Computed values

When Sn2O3 (tin sesquioxide) (No. 84) is calculated with r²SCAN, the mass per unit volume is 6.24 g/cc, the decomposition energy (negative if stable) is 60 meV per atom and the E_coh is 4.63 eV per atom. We ran r²SCAN on TiGeSb (No. 129) and found that its mass per unit volume is 7.13 g/cc, its decomposition energy (negative if stable) is -3 meV per atom, its E_coh is 4.15 eV per atom and its density of states at the Fermi level is 0.41 per eV per atom. When AcPdAs (No. 194) is calculated with r²SCAN, the mass per unit volume is 9.34 g/cc, the E_coh is 4.86 eV per atom and the density of states at the Fermi level is 0.081 per eV per atom. We ran r2SCAN+rVV10 on Na7Dy3Cl16 (No. 2) and found that its mass per unit volume is 3.00 g/cc and its decomposition energy (negative if stable) is 24 meV per atom.